Calculated properties

1. intermetallic RuIrCu₂Zn₄ [P4/mmm, #123]: r²SCAN formation energy -0.1 eV per atom